Computed values

According to a photovoltaic cell's simulation (drift-diffusion, with HSE06's gap and AMSET on r2SCAN's bands), cubic ordered Mg0.75Zn0.25O [Pm-3m, No. 221] (light: 220, lifetime: 1, gap: HSE06, bands: semilocal) has a power conversion efficiency under 220 nm laser illumination of 60.3 %, an open-circuit voltage under 220 nm laser illumination of 3.68 V, a short-circuit current density Jsc normalized to laser irradiance at 220 nm of 176 mA/W and a fill factor under 220 nm laser illumination of 93 %.